With r²SCAN+rVV10, we obtain for MoSiO₅ in Pnma, No. 62 a magnetic moment per atom of 0.0 μB/atom.

With DFT-r2SCAN, we obtain for tetragonal Ba₂YCu₃O₆ a magnetic moment per atom of 0.0 μB/atom.

Calculations on Y2UFe6Ru3B6 in R-3m with DFT-r2SCAN yield a magnetic moment per atom of 0.5 μB/atom.

With r²SCAN+rVV10, we obtain for AgTaSb₂S₆ in P-1, No. 2 a magnetic moment per atom of 0.0 μB/atom.

With DFT-r2SCAN, we obtain for the lanthanum tantalum nitride LaTa₅N₄ in P2₁/m, No. 11 a magnetic moment per atom of 0.0 μB/atom.

Calculations on Li₂Cu₂MgZnCr₂O₈ in P2/m, No. 10 with r²SCAN+U (remark: the magnetic order is undecided) yield a magnetic moment per atom of 0.0 μB/atom.

Calculations on SrSn₆ intermetallic in R-3m, No. 166 with r²SCAN+rVV10 yield a magnetic moment per atom of 0.0 μB/atom.

With DFT-r2SCAN, we obtain for Ca2Ni2O5 in Pbam a magnetic moment per atom of 0.0 μB/atom.

With HSE06+D3, we obtain for Tl2SeS in P4/mbm a magnetic moment per atom of 0.0 μB/atom.

With r²SCAN+rVV10, we obtain for Sn(NO₃)₂ in P2₁3, No. 198 a magnetic moment per atom of 0.0 μB/atom.

Calculations on the copper manganese oxide CuMnO₂ in Pnma, No. 62 with r²SCAN+U yield a magnetic moment per atom of 0.0 μB/atom.

Calculations on Nb₃In intermetallic in P2/m, No. 10 with DFT-r2SCAN yield a magnetic moment per atom of 0.0 μB/atom.

With DFT-r2SCAN, we obtain for the titanium boride Ti₅B₆ in Cmmm, No. 65 a magnetic moment per atom of 0.0 μB/atom.

Calculations on PaVN3 in Pnma with DFT-r2SCAN yield a magnetic moment per atom of 0.0 μB/atom.

With DFT-r2SCAN, we obtain for Zn3GeO5 in R-3m a magnetic moment per atom of 0.0 μB/atom.

Calculations on the scandium magnesium tungsten silicide ScMg₃W₆Si₈ in P1, No. 1 with DFT-r2SCAN yield a magnetic moment per atom of 0.0 μB/atom.

Calculations on the sodium iron oxide NaFeO₃ in R-3c, No. 167 with DFT-r2SCAN yield a magnetic moment per atom of 0.8 μB/atom.

With DFT-r2SCAN, we obtain for the cadmium beryllium oxide Cd₄BeO₅ in P1, No. 1 a magnetic moment per atom of 0.0 μB/atom.

With DFT-r2SCAN, we obtain for Fe₉Sn intermetallic in R-3m, No. 166 a magnetic moment per atom of 2.4 μB/atom.

With DFT-r2SCAN, we obtain for the titanium tantalum nitride Ti₂TaN₂ in C2/m, No. 12 a magnetic moment per atom of 0.0 μB/atom.

Calculations on Cu₂Sn₃SiN₄ in P3, No. 143 with r²SCAN+rVV10 yield a magnetic moment per atom of 0.0 μB/atom.

With DFT-r2SCAN, we obtain for the iron selenide FeSe in I-4m2, No. 119 a magnetic moment per atom of 0.0 μB/atom.

Calculations on the hafnium vanadium manganese carbide HfVMnC in I4mm, No. 107 with DFT-r2SCAN yield a magnetic moment per atom of 0.1 μB/atom.

Calculations on Na3AlAs2 in Ibam with SCAN yield a magnetic moment per atom of 0.0 μB/atom.